Simulation summary

Within DFT-PBEsol, substitutional Ar on the Si site (Ar_Si) in tetragonal MoSi2 (No. 139) (remark: not checked against measurements) is found to have a defect formation energy relative to the lowest-energy Ar site at the Mo-rich limit where a native defect becomes spontaneous of 0.00 eV, a defect formation energy relative to the lowest-energy Ar site at the Si-rich limit where a native defect becomes spontaneous of 2.25 eV and a defect formation energy relative to the lowest-energy Ar site, with chemical potentials halfway between their extremes of 0.00 eV.
the aqueous half-reaction [Sn(C6H4O2)(OH)2(H2O)2] + 2 H⁺ + 2 e⁻ ⇌ [Sn(C6H4O2)(H2O)2] + 2 H2O (ligand, in any protonation state: catecholate) was studied in PBE0-D3(BJ)/SMD//B3LYP-D4 with 12 explicit outer waters (remark: the method's mean absolute error on like measurements is 0.19 V), where its standard electrode potential vs SHE equals 0.18 V.
Within ωB97M-V//PBE0-D3(BJ), the gas-phase reaction Ti(nBu)(NMe2)3 → TiH(NMe2)3 + C4H8 (C4H8: 1-butene) (remark: not checked against measurements) is found to have a reaction enthalpy at 298 K of 111.6 kJ mol⁻¹, a Δ_rG (298 K, 1 bar) of 60 kJ mol⁻¹, a Δ_rG (500 K, 1 bar) of 22 kJ mol⁻¹ and a Δ_rG (700 K, 1 bar) of -15 kJ mol⁻¹.
isolated Ta atom on defective free-standing ML 1T-TiS2 (one V_S, upper S sublayer) was studied in HSE06+rVV10 on r²SCAN+rVV10 geometries (remark: not checked against measurements; the atom pulls one of the sheet's from its place; a trap on the path costs more to leave; from below, a trap on the path costs more to leave; assumes that the spin changes freely), where its through-layer migration barrier for an atom landing on the upper face, relative to its landing site equals 1.10 eV and its through-sheet diffusion barrier from below, starting at the landing site equals 0.65 eV.
Within DFT-r2SCAN, an O atom (bonded to 1 In, 1 Ga and 1 Zn; 3.91 Å from the defect) at an O vacancy (charge 0; the missing O was bonded to 2 In and 1 Ga; nearest metals Ga at 1.5 Å, In at 1.8 Å, Zn at 3.2 Å, In at 3.3 Å and Zn at 3.4 Å) in non-crystalline In–Ga–Zn oxide with [In]:[Ga]:[Zn] = 5:1:6 (remark: not checked against measurements; a learned potential made the glass; includes a lasting rearrangement of the glass; with the core hole its sign may differ) is found to have an initial-state O 1s core-level shift (CLS) from the mean O binding energy in the defect-free film of -0.21 eV and an O 1s BE shift (initial state only, same atom, defective minus pristine) of -0.13 eV.
trivalent Si center back-bonded to two Si atoms and one O atom near the interface of Si(001)/SiO2/Al2O3 (d = 0.6 Å into Si, interface 1: upper Si(001)/SiO2) was studied in DFT-r2SCAN (remark: one site in one model; shallow levels aren't counted), where its defect charge stable across the Si bandgap equals 0.00 e.
Within rev-vdW-DF2, Co(CO)(NO)* → Co(CO)* + NO* on Co/Si-terminated CoSi(100) (remark: this method missed its lab check; an earlier saddle may be higher) is found to have an energy barrier for the surface reaction from the adsorbed initial state of 0.75 eV.
Substitutional Ba on the Al site (Ba_Al) in corundum (Al2O3) (q = -1, Ba relaxed off-site, no electron–phonon scattering, defect density 1e20 cm⁻³, isotropic average) was studied in HSE06 (partly with r²SCAN force constants) + T-matrix and Boltzmann transport (remark: the same calculation in r2SCAN missed its lab check on dopants that give free carriers; the defect's scattering is probably a little low), where its κ_ph at T = 200 K equals 38.2 W/(m K), its κ_ph at T = 400 K equals 18.9 W/(m K) and its κ_ph at T = 600 K equals 13.3 W/(m K).
Within BEEF-vdW on rescaled rev-vdW-DF2 geometries, substitutional B on the Rh site 0.8 Å below the Si-terminated (011) surface of MnP-type RhSi (lattice constants ordered b < a < c, boron displaced from the site upon relaxation) (remark: the same calculation in rev-vdW-DF2 missed its lab check on pure metals) is found to have a substitution energy of B for Rh (B referenced to gas-phase BH3 minus 3/2 H2, Rh to solid Rh) of 2.10 eV and a segregation energy relative to the equivalent site 3.3 Å below the surface (negative if this site is favored) of -0.56 eV.
Substitutional Na on the Zr site (Na_Zr) in orthorhombic ZrHfO4 (No. 65) was studied in DFT-r2SCAN, where its nearest-neighbour Na–O distance, charge state -2 equals 2.22 angstrom and its off-center distance of the Na dopant, charge state -2 equals 0.05 angstrom.
Within a mean-field microkinetic model on rev-vdW-DF2 (worse than guessing on published processes), thermal atomic layer deposition of W on W(110) from WCl6 and O2, with WCl6 dosed first (doses: 10 Pa for 2 s then 100 Pa for 10 s, with 5 s purges) (remark: this model missed its lab check; saturation is unsure, as dense layers rebuild the surface; no growth of W, with solid W17O47 favoured; that may be false, as this functional puts deposition too far uphill) is found to have a net W deposition per ALD cycle at 100 °C of 0.00 atoms/nm², a net W deposition per ALD cycle at 200 °C of 0.00 atoms/nm², a net W deposition per ALD cycle at 300 °C of 0.00 atoms/nm² and a net W deposition per ALD cycle at 400 °C of 0.00 atoms/nm².
Substitutional P on the S site (P_S) in wurtzite CdS (No. 186) was studied in DFT-HSE06 (remark: a charge may not be stable; not checked against measurements), where its zero-phonon line energy E_ZPL for capture of an electron by the defect with charge 0 equals 1.42 eV, its Franck–Condon shift for electron capture at charge 0 equals 0.43 eV, its average vibrational quantum for electron capture by a centre of charge 0 equals 26 meV, its lower limit of the Huang-Rhys parameter for electron capture at q = 0 equals 16.7, its classical barrier for electron capture by multiphonon emission at a center of charge 0 equals 0.57 eV and its PL band maximum ħω_max for radiative capture of a CBM electron in charge state 0 equals 0.99 eV.
Within PBEsol on rescaled r²SCAN geometries, H bound to the Ti vacancy in cubic TiRu (No. 221) (H with 2 Ru and 2 Ti neighbors) (remark: not checked against measurements) is found to have an interstitial H–vacancy binding energy without zero-point correction (positive = attractive) of 0.93 eV.
Within PBEsol ΔSCF on r²SCAN geometries, an O atom (bonded to 2 Si at 1.60 to 1.63 Å with an angle of 135°; 3.6 Å into the amorphous SiO2 from the electrode's outer plane) in a stack of TiN(001)/a-SiO2/TiN(001) stack with 1.7 extra O atoms per nm² (remark: atoms' shifts narrowly missed their lab check; one small model of the interface; the shift's zero is unsure by a few tenths of an eV) is found to have an O 1s BE shift (reference: mean peak position in amorphous SiO2, 3–5.5 Å from the metal) of 0.23 eV, an initial-state term of ΔE_B(O 1s) relative to the mean E_B at 3–5.5 Å from the metal in the a-SiO2 of 0.23 eV and a core-hole screening contribution to the O 1s shift with respect to the average line in the amorphous SiO2 between 3 and 5.5 Å from the metal of 0.00 eV.
Within DFT (LDA), ytterbium-doped ZrO2 in the polar Pca2_1 phase, Yb on 18.8% of cation sites with compensating V_O on 4.69% of O sites (zero external stress, random alloy modelled by one Zr26Yb6O61 SQS) (remark: the polar phase is strongly distorted) is found to have an average low-frequency dielectric constant at constant strain of 28.4, a static k value along the long a-axis at fixed strain of 24.4, a low-frequency dielectric constant along [010], clamped cell of 25.8 and an ε_c at fixed strain (static, polar axis) of 35.1.
Within rev-vdW-DF2//r²SCAN+rVV10, the reaction hexyne → C6H9* + H* (by C-H scission; hexyne = 3-hexyne) on clean Ru(0001) surface (simulation cell cross-section 1.01 nm²) (remark: r2SCAN+rVV10 missed its lab check on barriers) is found to have an activation barrier from the adsorbed state of 0.35 eV and a transition-state level, with the zero of energy at the separated reactants of -2.86 eV.